DFT (r2SCAN) gives the point defect Ga_Cd in CdCN₂ [No. 166] (dopant: Ga, 12.5%) an a of 3.506 angstrom, a unit-cell edge length c of 14.49 angstrom, a mean dopant–neighbour distance over the 6 closest atoms of 2.152 angstrom and a change in cell volume per atom of -2.674 %.
hybrid DFT (HSE06) gives the (10-10) surface of Hf4In2BN [P-3m1] (14.4 Å film) (remark: doubtful: it includes the strain energy of another functional's geometry) a surface energy of 2.35 J/m^2.